r2SCAN+rVV10 predicts that the reaction O-WF5* + SiH4 → O-WHF4* + SiH3F (ligand swap with a co-reactant; following O-H* + WF6 → O-WF5* + HF; the grafted W is bonded to one O of the surface) on hydroxylated α-cristobalite SiO2(101) with 4.9 single silanols per nm² (1.63 nm² cell) has a ZPE correction to the activation barrier, relative to the adsorbed state of 0.06 eV, a change in the transition-state energy on including ZPE, versus separated reactants of 0.10 eV, a ZPE correction to the adsorption energy of the unreacted adsorbed state of 0.04 eV and a zero-point energy correction to the reaction energy from the separated reactants to the separated products of 0.04 eV.
r2SCAN+rVV10 predicts that the reaction N-AlEt2* + NH3 → N-AlEt(NH2)* + C2H6 (co-reactant's ligand exchange; following N-H* + AlEt3 → N-AlEt2* + C2H6; the grafted Al is bonded to one N and two NH2 of the surface) on beta-Si3N4 (0001) surface, 6.0 NH2/nm² + 6.0 NH/nm² (1.50 nm² cell) has a ZPE correction to the activation barrier, relative to the adsorbed state of -0.02 eV, a change in the transition-state energy on including ZPE, versus separated reactants of 0.05 eV, a ZPE correction to the adsorption energy of the unreacted adsorbed state of 0.07 eV and a zero-point energy correction to the reaction energy from the separated reactants to the separated products of 0.08 eV.
r2SCAN+rVV10 gives the reaction SnCl2(g) + H* → SnHCl2* (insertion in a surface bond) at a surface Si atom on H/Si(110) (1.25 nm² cell) a ZPE correction to the activation energy relative to the adsorbed state of -0.05 eV, a vibrational zero-point contribution to the saddle-point energy relative to the reactants at infinite separation of -0.05 eV, a ZPE correction to the pre-reaction adsorption energy of 0.00 eV and a zero-point correction to the reaction energy (from the separated reactants to the product) of 0.01 eV.
r2SCAN+rVV10 predicts that the reaction Ge2H6(g) + H* → GeH3* + GeH4(g) (exchange with a surface group; the molecule's Ge atom gives one of its own H atoms to the leaving group, and takes the surface's) at a surface Si atom on H-terminated Si0.5Ge0.5(001)-(2×1), pseudomorphically strained to Si (−2.0%) (2.36 nm² cell) (remark: one random arrangement of the alloy) has a ZPE correction to the activation barrier, relative to the adsorbed state of -0.08 eV, a change in the transition-state energy on including ZPE, versus separated reactants of -0.05 eV, a ZPE correction to the adsorption energy of the unreacted adsorbed state of 0.03 eV and a zero-point energy correction to the reaction energy from the separated reactants to the separated products of -0.02 eV.
r2SCAN+rVV10 gives the reaction As (adatom) + Sb (top layer) → As (top layer) + Sb (adatom) (an adatom's exchange into the top layer) on clean GaSb (110) (1.58 nm² cell) an E_ZPE(TS) − E_ZPE(initial state) of -0.01 eV and a zero-point vibrational contribution to the energy of reaction of 0.00 eV.
r2SCAN+rVV10 predicts that the reaction C (adatom) + Si (top layer) → C (top layer) + Si (adatom) (an adatom's exchange into the top layer) on bare Si(001)-2×1 surface (2.36 nm² cell) has an E_ZPE(TS) − E_ZPE(initial state) of -0.03 eV and a zero-point vibrational contribution to the energy of reaction of -0.01 eV.
r2SCAN+rVV10 predicts that the etch step (*Ge)2(*GeH)GeH + CF2(g) → (*Ge)2GeH-CF2-*GeH (CF2 inserting into the Ge-Ge dimer bond) on H/Ge(100)-(2×1) with H-Ge-Ge-H dimers (1.28 nm² cell) has a zero-point energy correction to the barrier relative to the adsorbed reactant of 0.02 eV, a transition-state ZPVE relative to that of the separated reactants of 0.05 eV, a zero-point energy correction to the adsorption energy prior to reaction of 0.03 eV and a ΔE_ZPE for forming the product from the separated reactants of 0.09 eV.
r2SCAN+rVV10 gives the reaction SiH2Cl2(g) → SiH2Cl* + Cl* (dissociative adsorption) at the two atoms of one dimer (bare Si and bare Si) on Si(001)-(2×1) with spectator H adatoms and a single Sb atom in the closest equivalent top-layer site without a direct bond to the reaction site (no H on Sb, 2.36 nm² cell) a ZPE correction to the activation barrier, relative to the adsorbed state of -0.01 eV, a change in the transition-state energy on including ZPE, versus separated reactants of 0.00 eV, a ZPE correction to the adsorption energy of the unreacted adsorbed state of 0.01 eV and a difference in zero-point energy between the product and the separated reactants (product minus reactants) of 0.02 eV.
r2SCAN+rVV10 predicts that the ligand transfer F* + SiHCl(CH3)2 → Cl* + SiHF(CH3)2, which hands Cl to a top In atom (originally bonded to 3 O and 3 F) on fluorinated (111)-oriented slab of bixbyite In2O3 with 3.4 × 10¹⁴ fluorine atoms per cm² (1.78 nm² cell) has a ZPE correction to the activation energy from the adsorbed state of 0.00 eV, a difference in zero-point vibrational energy between the transition state and the separated reactants of 0.02 eV, a ZPE correction to the adsorption energy before reaction of 0.03 eV and a zero-point energy correction to the reaction energy, from separated reactants to separated products of 0.01 eV.
r2SCAN+rVV10 predicts that the reaction Mg(C5H5)2(g) + H* → MgC5H5* + C5H6(g) (exchange with a surface group; the molecule's C atom bonds to the surface group's H atom, and the rest of the molecule stays on the surface) at a surface Ga atom on H-covered GaN(0001) (H on three top atoms in four, 1.05 nm² cell) (remark: crowded by its periodic images; other bonds change too) has a ZPE correction to the activation barrier, relative to the adsorbed state of -0.04 eV and a change in the transition-state energy on including ZPE, versus separated reactants of -0.04 eV.
r2SCAN+rVV10 gives the reaction SiH2Cl2(g) → SiH2Cl* + Cl* (dissociative adsorption; SiH2Cl goes to the Ge atom and Cl to the Sn atom) at the two atoms of one dimer (bare Ge and bare Sn) on otherwise H-covered Ge(001)-2×1 (2.56 nm² cell) a ZPE correction to the activation barrier, relative to the adsorbed state of -0.03 eV, a change in the transition-state energy on including ZPE, versus separated reactants of -0.01 eV, a ZPE correction to the adsorption energy of the unreacted adsorbed state of 0.02 eV and a difference in zero-point energy between the product and the separated reactants (product minus reactants) of 0.00 eV.
r2SCAN+rVV10 gives the reaction O-H* + SiMe3(NEt2) → O-SiMe3* + HNEt2 (first ligand exchange) on hydroxylated monoclinic HfO2(-111) surface with terminal and bridging OH densities of 2.3 and 2.3 nm⁻², respectively (1.31 nm² cell) a ZPE correction to the activation barrier, relative to the adsorbed state of 0.03 eV, a change in the transition-state energy on including ZPE, versus separated reactants of 0.02 eV, a ZPE correction to the adsorption energy of the unreacted adsorbed state of 0.00 eV and a zero-point energy correction to the reaction energy from the separated reactants to the separated products of 0.04 eV.
r2SCAN+rVV10 predicts that the reaction Al(CH3)3(g) + H* → Al(CH3)2* + CH4(g) (exchange with a surface group; the molecule's C atom bonds to the surface group's H atom, and the rest of the molecule stays on the surface) at a surface N atom on H-covered AlN(000-1) (H on three top atoms in four, 1.00 nm² cell) has a ZPE correction to the activation barrier, relative to the adsorbed state of -0.12 eV, a change in the transition-state energy on including ZPE, versus separated reactants of -0.03 eV, a ZPE correction to the adsorption energy of the unreacted adsorbed state of 0.09 eV and a zero-point energy correction to the reaction energy from the separated reactants to the separated products of 0.03 eV.